DFT results

Calculations on triclinic Na2Mn(SO4)F2 (space group P-1, no. 2) (element: Na) with DFT (r2SCAN) yield an average Na binding energy of 4.03 eV/atom, a mean deinsertion voltage from the starting composition to the Na-free host of 4.03 V, a volume change upon sodium uptake relative to the sodium-free structure of 22.9 %, a decomposition energy after full sodium extraction (negative if stable) of 35 meV atom⁻¹ and a theoretical gravimetric energy density (Na-ion cathode) of 918 Wh/kg.